1. Cs2PdTe2(010) surface in Immm, no. 71, d_slab = 8.2 Å: DFT-HSE06 calculated bandgap 1.70 eV
2. La2NiAu2(010) surface in C2/m, no. 12, d_slab = 8.0 Å: WC calculated bandgap 0.00 eV
3. Ba2TiSe4, (100)-oriented film, approximately 7 Å thick, indexed in the ordered unit cell, with S on the outermost Se sites: DFT-r2SCAN (remark: doubtful: the smearing may have much effect on the result) electron affinity 4.04 eV
4. Mo2Ir5Pt in Amm2, neutral Ir vacancy (site 2 of 3), 32-atom cell, from the pure elements: DFT-r2SCAN defect formation enthalpy ΔH_f 1.92 eV
5. GdS2 in P21/c, (001) surface, 15.5 Å film: DFT-PBEsol ionization potential (IP) 4.92 eV
6. Pt2SSe3, neutral Pt-on-Se antisite (site 1 of 2) in a sheet, 24-atom cell: DFT-HSE06 calculated width of the largest electronic gap close to E_F 1.918 eV, calculated HOMO-LUMO energy gap ΔE_HL 1.918 eV
7. Rb2HgGeSe4, (001)-oriented film, approximately 14 Å thick, indexed in the ordered unit cell, with S on the outermost Se sites: N12 vacuum work function 4.98 eV
8. Sc2AuAg3 in P4mm, no. 99, zirconium substitutional on scandium (next to 9 Ag and 1 Au), 1 out of 8: r2SCAN+SOC (remark: doubtful: it includes the strain energy of another functional's geometry) energy of substitution 0.72 eV
9. CoAl11 in P-3m1, no. 164, platinum substitutional on cobalt, 1 out of 4: DFT-r2SCAN (remark: doubtful) total magnetic moment per cell 2.7 μ_B
10. CdSiP2 in I-42d, Pb substituting for Si, 1 in 8: r2SCAN+rVV10+SOC calculated width of the largest electronic gap close to E_F 1.518 eV, calculated HOMO-LUMO energy gap ΔE_HL 1.518 eV; vs observed: undoped CdSiP2 (chalcopyrite, I-42d): band gap = 2.2 eV (0 K)
11. Ba2MnO4 in I4/mmm, no. 139: DFT-r2SCAN (remark: not the ground state) density of states N(E) averaged over approximately E_F ± 0.4 eV 0.287 states/eV per atom, spin polarization near the Fermi level 34.62 %, maximum local spin moment 2.631 μ_B
12. Ba2CaO3 in Immm, no. 71: SCAN+rVV10 volume per atom 18.5 A^3/atom
13. SrYPt2P2 in P-3m1, no. 164, sulfur substitutional on phosphorus, 1 out of 8: DFT-r2SCAN lattice parameter a 4.134 Å, lattice constant c 8.286 Å, average of the 3 shortest interatomic distances from the doping site 2.465 Å, lattice volume change on a per-atom basis -0.262 %
14. TiPtSi2(010) surface in Pmn21, no. 31, d_slab = 5.6 Å: DFT-PBEsol surface energy per unit area 1.62 J/m^2
15. Li2O (lithia) in Fm-3m, no. 225, rhenium substitutional on lithium, 3.85% Re doping: DFT-HSE06 lattice parameter a 4.677 Å, average of the 4 shortest interatomic distances from the doping site 2.192 Å, lattice volume change on a per-atom basis 7.208 %
16. NiCu3 in I4/mmm, (100) surface, 8.9 Å film: r2SCAN-L vacuum work function 4.69 eV